Calculated properties

| Crystal | Symmetry | Case | Functional | Remark | Harmonic average of the effective mass of holes over crystal directions [m_e] |
|---|---|---|---|---|---|
| monoclinic C<sub>2</sub>H<sub>12</sub>Ga<sub>2</sub>N<sub>2</sub> | P2<sub>1</sub>/c | under 8 GPa | DFT (LDA) | - | 1.353 |
| triclinic C<sub>3</sub>H<sub>6</sub>Cl<sub>6</sub>Si<sub>3</sub> | P-1 | under 2 GPa | r²SCAN+D3(BJ)-ATM | - | 2.704 |
| monoclinic Pb<sub>3</sub>Zn<sub>2</sub>CdS<sub>3</sub>Se<sub>3</sub> | Cm | - | DFT (PBEsol) | - | 0.698 |
| IrF3 | R-3c | - | DFT (PBEsol) | - | 2.106 |
| trigonal Ba<sub>2</sub>H<sub>3</sub>Br | P-3m1 | - | vdW-DF3-opt1 | doubtful | 0.358 |
| orthorhombic K<sub>2</sub>CuC<sub>2</sub>O<sub>6</sub> | Fdd2 | under 9 GPa | hybrid DFT (HSE06) | doubtful: the result may have an error that comes from the set-up or the analysis | 3.802 |
| CSe2 | Cmce | at 3 GPa | r²SCAN+D3(BJ) | - | 0.462 |
| ZnAl2O4 spinel | Fd-3m | +1.5% shear strain between [001] and [110] | GLLB-SC | doubtful | 1.071 |